Simulation summary

- AgGdOSe [P4bm]: r2SCAN mean Bader atomic volume of silver 18.6 Å3, mean Bader atomic volume of gadolinium 15.8 Å3, mean Bader atomic volume of oxygen 12.6 Å3, mean Bader atomic volume of selenium 28.0 Å3
- IrSbSc₄ [P2₁/m]: r2SCAN total magnetic moment per atom 0.19 Bohr magnetons per atom
- Ba₂Si₃Zn₂ [Cmcm]: r2SCAN DOS(E_F) 0.40 per eV per atom
- Ba₃MoO₉Ta₂ [P3̄m1]: HSE06 magnitude of the largest Mo magnetic moment within atomic spheres 1.47 Bohr magnetons, magnitude of the largest Ta magnetic moment within atomic spheres 0.10 Bohr magnetons